First-principles data

## β-Si3N4(0001) with 6.0 NH2 and 6.0 NH per nm², band of the Si-N stretch of NH bonded to Mo and Si (mixed with the Si-N stretch of NH2 bonded to Si; Mo-N stretch of NH bonded to Mo and Si; one mode per cell) at the reacting site after the step N-H* + Mo(NtBu)2(NMe2)2 → N-Mo(NtBu)2(NMe2)* + HNMe2, 1.5 nm² cell
rev-vdW-DF2 results
remark: the product may have lower forms
mean length of the stretching bonds: 1.742 Å

## C diffusion along the Σ17 (410)[001] symmetric tilt grain boundary in fcc Ag
PBEsol results
remark: the same calculation in r2SCAN missed its lab check
activation energy including any defect formation (along [001]): 0.37 eV
activation energy including any defect formation (along [1-40]): 1.04 eV
activation energy in the easiest direction minus the bulk's: -0.57 eV
activation energy in the easiest direction minus the bulk's, plus the segregation energy: -1.26 eV

## indium zinc oxide (amorphous, 2 In per 1 Zn), O vacancy (charge 0)
r2SCAN results
remark: not checked against measurements; a learned potential made the glass; with the core hole its sign may differ; some sites may ionize in a larger cell; some sites aren't minima in HSE06; some sites include a lasting rearrangement of the glass
initial-state O 1s binding-energy shift (averaged over the O within 4 Å of the defect, relative to the same atoms without it, mean over 23 sites): 0.06 eV
initial-state O 1s binding-energy shift (averaged over the O within 4 Å of the defect, relative to the same atoms without it, lowest of 23 sites): -0.28 eV
initial-state O 1s binding-energy shift (averaged over the O within 4 Å of the defect, relative to the same atoms without it, highest of 23 sites): 0.38 eV
scatter (1σ) of the initial-state O 1s binding-energy shift (among 23 sites, each averaged over the O within 4 Å of the defect, relative to the same atoms without it): 0.15 eV

## intermediate in the gas-phase ligand-exchange reaction TaH2Cl3 + BH3 → TaH3Cl2 + BH2Cl, singlet state, after bond formation but before bond cleavage
PW6B95-D3(BJ)//ωB97X-D3(BJ) results
remark: not checked against measurements
enthalpy at 298 K relative to the separated reactants: -97.2 kJ/mol

## monoclinic hafnium(IV) oxide, F_O–La_Hf, lowest-energy structure taken separately for each charge
DD-r2SCAN results
remark: the supercell may bias an open shell's anisotropy; not checked against measurements
slope of the formation energy with tensile biaxial strain in the (001) plane (charge +1, Fermi level at the valence band top): -207 meV/%
slope of the formation energy with tensile strain under uniaxial stress along [100] (charge +1, Fermi level at the valence band top): -14 meV/%

## SiHCl3 on unpassivated, bare Pt(111), coverage 0.94 per nm², reacted: split into SiCl3 (on Pt) and H (on Pt), 1 Si-H bond opened
r2SCAN+rVV10 results
remark: this method missed its lab check; other products may be lower
reactive adsorption energy from the gas (negative if exothermic): -2.43 eV

## SrO-terminated (001) surface of tetragonal SrTiO3, bare before adsorbing 14.9 HF per nm², 1.21 nm^2 surface supercell
r2SCAN+rVV10 results
remark: a rebuilt layer, which a real surface needn't reach
mean Bader charge (added H bonded to 1 O): 0.64 e
mean H-O bond length (added H bonded to 1 O): 0.983 Å

## indium zinc oxide (amorphous, 1 In per 2 Zn), mean spectrum of 8 random O atoms, melt-quench model no. 5, without defects, 1 eV smearing, energy calibration from the experimental ZnO peak position
LAK with a full core hole on r2SCAN geometries results
remark: such values missed their lab check; a learned potential made the glass
onset of the O K-edge absorption (where the cross-section reaches 0.25 Mb): 531.49 eV
centroid of the O K-edge absorption (over 528 to 548 eV): 538.36 eV
peak energy of the O K-edge absorption (1st of 2 peaks): 533.8 eV
peak energy of the O K-edge absorption (2nd of 2 peaks): 537.9 eV

## 4H-carborundum (#186), Cl_C–Ga_Si, 4H polytype, charge 0, on the Si site with 4 C at 1.89 to 1.90 Å and the C site with 4 Si at 1.88 to 1.90 Å, atom: Ga with 3 C at 1.93 to 1.94 Å and 1 Cl at 2.35 Å, part of the defect
HSE06 ΔSCF on r2SCAN geometries results
remark: such values missed their lab check, which had only other elements
core-level Ga 2p binding-energy shift (relative to Ga on Si's site at charge -1): 1.41 eV

## indium gallium oxide (amorphous, 1 In per 1 Ga), In atom (bonded to 5 O at 2.07 to 2.21 Å), defect-free, melt-quenched sample 5
HSE06 on r2SCAN geometries results
remark: such values missed their lab check, which had only other elements; a learned potential made the glass
quadrupole coupling C_Q of ¹¹⁵In: 308 MHz

## Ti2CN (#141), vacancy-mediated lanthanum diffusion, ordered-alloy cell, substitutional defect at Ti as a complex with a Ti monovacancy
RPBE on r2SCAN geometries results
remark: not checked against measurements
solute-vacancy binding energy (positive if they attract): 0.53 eV

## amorphous phase of In-Ga-Zn-O with 1:3:6 cation stoichiometry, O atom (bonded to 2 Ga and 1 Zn; 3.78 Å from the defect) at an O vacancy (charge +2; the missing O was bonded to 1 In and 3 Zn; nearest metals Zn at 2.0 Å, Zn at 2.0 Å, In at 2.4 Å, Zn at 2.5 Å and Zn at 2.9 Å)
LAK on r2SCAN geometries results
remark: such values missed their lab check; a learned potential made the glass
quadrupole coupling C_Q of ¹⁷O: 4.43 MHz

## gallium monoarsenide (#216), substitutional Ge on the As site at the As-core 90° Shockley partial, Burgers vector 1/6⟨112⟩, line along ⟨110⟩, glide plane (111), core structure: glide set, with the double-period reconstruction, one defect per 16.0 Å of line
HSE06 on r2SCAN geometries results
remark: not checked against measurements
most stable charge state (at the core, Fermi level at mid-gap): -1 e
most stable charge state (in the bulk, Fermi level at mid-gap): -1 e

## O interstitial close to the Si(001)/Si2N2O interface, 0.3 Å deep in the Si from interface 2, bonds to 2 Si at charge 0 vs. 2 Si at charge -2
HSE06 results
remark: one site in one model; its rebonding leaves an atom further out short of a bond; the defect moves or rebonds away from this site; this method missed its lab check
isotropic Si-29 hyperfine coupling of the atom with the most spin (charge state -1): -196.0 MHz

## scission of Mo(C6H6)2* into Mo(C6H6)* and C6H6* on Si-terminated MoSi2 (112) in its tetragonal form, precovered with 19.4 Mo atoms per nm², cell cross-section 1.65 nm^2
rev-vdW-DF2 results
remark: this method missed its lab check on clean surfaces' barriers; the surface itself rearranges; an adsorbed state may be short-lived; the barrier may be far too high, as the path may not begin at the reactant's lowest pose; only an estimate, as no saddle converged
activation barrier from the adsorbed reactant: 1.84 eV

## reaction NiCp(NO)* → Ni(Cp)* + NO* on Al-terminated NiAl(100)
optB88-vdW//rev-vdW-DF2 results
remark: the same calculation in rev-vdW-DF2 missed its lab check; an adsorbate's ring lies on the surface, and has nearly left its metal; it probably has a faster way to split; no saddle, as the path falls straight to the products; the top lies below the separated reactants or products
energy of the proposed path's top above the adsorbed reactant: -0.02 eV

## gaseous ScHCl2, name: dichlorohydridoscandium
binary-encounter-Bethe (BEB) theory on G0W0 levels//ωB97X-D3(BJ) results
remark: not checked against measurements
peak total electron-impact ionization cross section: 11.0 Å²
electron energy at the peak of the ionization cross section: 68 eV

## migration of N along a Σ3 [1-10](112) symmetric tilt grain boundary in fcc-Ir
r2SCAN results
remark: this method missed its lab check
segregation energy from its most stable site in bulk Ir (negative if bound): -0.64 eV

## gaseous AlMe(SMe), name: (methanethiolato)(methyl)aluminium
binary-encounter-Bethe (BEB) theory on G0W0 levels//ωB97X-D3(BJ) results
remark: not checked against measurements
total electron-impact ionization cross section at 50 eV: 14.2 Å²
total electron-impact ionization cross section at 70 eV: 14.3 Å²
total electron-impact ionization cross section at 100 eV: 13.3 Å²
total electron-impact ionization cross section at 200 eV: 9.92 Å²
total electron-impact ionization cross section at 500 eV: 5.55 Å²
total electron-impact ionization cross section at 1000 eV: 3.30 Å²

## gas-phase silylation reaction Sc(N(CH3)2)3 + Si2H6 → Sc(N(CH3)2)2(SiH3) + SiH3N(CH3)2
PW6B95-D3(BJ)//ωB97X-D3(BJ) results
remark: not checked against measurements
reaction enthalpy at 298 K: 42.6 kJ/mol

## interface diffusion of Ru along the Rh(111)‖3C-SiC(111) coincidence interface (Si-terminated 3C-SiC), 4:3 supercell match, relative rotation 30°, with the strain (0.7% and 0.7%) applied to SiC
RPBE results
remark: the same calculation in r2SCAN missed its lab check; an idealized interface
energy of the substitutional Ru above the most stable state of Ru there: 0.00 eV
energy of the pair of substitutional Ru and a vacancy on Rh sites above the most stable state of Ru there: 1.36 eV

## TiN (Fm-3m), In on Ti's site
PBEsol on r2SCAN geometries results
remark: not checked against measurements
solution energy (against bulk In and bulk Ti): 6.26 eV

## CdSe (P63mc), P on Se's site at the I2 stacking fault on (0001), charge -1, relative to its site in the bulk on the polar fault's lower-energy side
HSE06 on r2SCAN geometries (VASP) results
remark: not checked against measurements; uncertain by about 0.01 eV from the potential step across the fault
site energy (0.4 Å from the fault's middle towards the anion face, in cubic stacking): 0.016 eV
site energy (3.1 Å from the fault's middle towards the cation face, in cubic stacking): -0.002 eV

## CoCl2/CoSi2(111) (Si termination, N(CH3)2 precoverage 3.6 nm⁻²), cell cross-section 1.12 nm^2
rev-vdW-DF2 results
remark: this method missed its lab check on clean surfaces
adsorption energy (negative if bound): -3.43 eV
change in adsorption energy from the clean surface (positive if weaker): 0.13 eV

## added chlorine atom in amorphous Ru70Ta30, in one cell, at the highest saddle of the easiest endless path, with nearby atoms Ru 2.27, Ru 2.28, Ru 2.31, Ta 2.46, Ru 2.60, Ru 2.69, Ta 2.93 Å away
r2SCAN results
remark: a learned potential made the glass; no mode is imaginary here, as the unstable one also moves the host
vibrational frequency of Cl in the fixed host (lowest of three modes): 231 cm⁻¹
vibrational frequency of Cl in the fixed host (middle of three modes): 289 cm⁻¹
vibrational frequency of Cl in the fixed host (highest of three modes): 344 cm⁻¹

## free-standing ZrO2 slab (parent phase: polar orthorhombic Pca21, orientation: (101), cation layers: 8), polar axis [001], (1×2) surface cell of 74 Å² with 1 × (F⁻ adsorbed on the P+ surface, F substituted for O on the P− surface)
r2SCAN+rVV10 results
remark: not checked against measurements; includes the effect of the field from its faces' net charge; the bare film is only metastable
energy change from the bare film (per pair of charges put on the faces, taking up HF and giving off H2O, negative if favorable): -4.918 eV

## carbon (#227), substitutional O on the C site at a perfect 60° dislocation, Burgers vector 1/2⟨110⟩, line along ⟨110⟩, glide plane (111), core structure: glide set, with a 5/7 ring and its core atoms paired along the line, one defect per 10.1 Å of line
r2SCAN results
distance from O to its nearest atom (at the core, charge 0): 1.37 Å
Löwdin charge of O (at the core, charge 0): -0.29 e
distance of its best site from the core's centre (charge 0): 1.3 Å
excess Voronoi volume of its best site in the clean core (charge 0): 7.3 %

## Al(C2H5)3I* + Cu* ⟶ Al(C2H5)2I* + Cu(C2H5)* on the mixed Al-Cu termination of the θ phase of CuAl2, (101) face
r2SCAN+rVV10//rev-vdW-DF2 results
remark: the same calculation in rev-vdW-DF2 missed its lab check; a lower path, on which other bonds change too, may exist; only an estimate, as no saddle converged
activation barrier from the separately adsorbed reactants: 0.54 eV

## a shorted capacitor of wurtzite Al0.67Sc0.33N (0001) between Pt(111) electrodes, 8 cation planes thick, ordered alloy with zigzag chains of the rarer cation, fcc Pt strained to fit the film, single domain, with 1/3 F added for each outermost cation at its top interface
PBEsol on r2SCAN+rVV10 geometries results
remark: not checked against measurements; an interface reacted
difference between the polarities in the two interfaces' mean electron barrier (polarized up minus down): -0.73 eV
energy difference between the polarities (polarized up minus down): -0.24 J/m²

## in-plane diffusion of Mg in the Σ = 7 (321)[-111] symmetric tilt grain boundary of Rh (fcc)
r2SCAN results
remark: this method missed its lab check
segregation energy from its most stable site in bulk Rh (negative if bound): -0.18 eV

## SiH2OH* → SiH2* + OH* on Si-terminated Mo5Si3(110)
harmonic transition-state theory on r2SCAN+rVV10//rev-vdW-DF2 results
remark: the same calculation in rev-vdW-DF2 missed its lab check on barriers
log10 of the forward rate constant in s⁻¹ (200 °C): 2.9
log10 of the forward rate constant in s⁻¹ (300 °C): 4.6
log10 of the forward rate constant in s⁻¹ (400 °C): 5.8
log10 of the backward rate constant in s⁻¹ (300 °C, per site at unit coverages): 8.2

## second transition state in the aqueous oxidation of the Ge-Ge bond of Ge(OH)F2-GeH3 (a cluster model of germanium) by HO2⁻, 3 further explicit waters, etchant at 1 mol/L, multistep oxidation; at this point: Ge-O forms and O-O breaks
ωB97M-V/SMD//B3LYP-D4 results
remark: probably too high, as this functional overestimates saddles with a long O-O bond
Ge-Ge Wiberg bond order (bond to the leaving group): 0.07
intrinsic atomic orbital charge on the central Ge: 1.06 e
intrinsic atomic orbital charge on the leaving Ge: 0.80 e
Ge-O Wiberg bond order (forming bond): 0.46